Calculated properties

Crystal & Space group & Method & Result \\
\hline
SrLaAl$_{4}$ & F$\bar{4}$3m & DFT-r2SCAN & bare Drude plasma energy 3.89 eV; lowest bulk plasmon energy 12.76 eV; −ε$_{1}$/ε$_{2}$ at 633 nm 0.23; solar absorptance of an opaque sample 37 %; fraction of daylight transmitted by a 10-nm-thick film 19 %; average interband dielectric loss factor ε″ over the 800–2500 nm band 47 \\
ordered Ti$_{3}$In$_{0.5}$Ga$_{0.5}$ & Pm$\bar{3}$ & DFT-r2SCAN & avg. Bader vol. (Ti) 14.4 Å^3; avg. Bader vol. (In) 26.6 Å^3; avg. Bader vol. (Ga) 24.2 Å^3 \\
Na2TeO3 & P21/c & r²SCAN shifted to the HSE06 gap & E$_{onset}$ (direct absorption, α = 1/μm) 4.49 eV; calculated blueshift of the absorption onset from the bandgap 0.07 eV; E$_{onset}$ (direct absorption, α = 10/μm) 4.76 eV; direct optical absorption coefficient α at λ = 589 nm 0.00 per μm; ideal solar cell efficiency for a 0.5 μm thick absorber with direct absorption only 0.0 % \\
LiAgGaF$_{5}$ & C2/c & DFT-HSE06 & calculated band-gap energy 4.64 eV \\
La$_{2}$Zn$_{3}$Ge$_{6}$ & Cmcm & DFT-r2SCAN & ΔH$_{f}$ -0.48 eV/atom \\
Pt$_{7}$AlSi$_{2}$ & I4/mmm & DFT-r2SCAN & real relative permittivity (n² − k²) at 633 nm -0.31; imaginary part of the dielectric function at 633 nm 26 \\
Ba2GaBiAs & P21/m & r²SCAN+rVV10 & ΔH$_{f}$ -0.98 eV/atom \\
monoclinic Tl3La2US6 & C2/m & r²SCAN+rVV10 & electron DOS mass m$_{de}$ 2.3 m_e; conduction-band effective DOS at 300 K 8.7e+19 cm⁻³; energy difference from the first conduction band to the next with the same spin 0.02 eV; effective mass of a hole (m*$_{h}$) 10 m_e; m$_{dh}$* 9.5 m_e; effective density of states in the valence band at 300 K 7.3e+20 cm⁻³ \\